CoSi (space group F-43m) | rSCAN (remark: doubtful: it includes the strain energy of another functional's geometry) | ΔE (vs. P213 phase) 990.7 meV/atom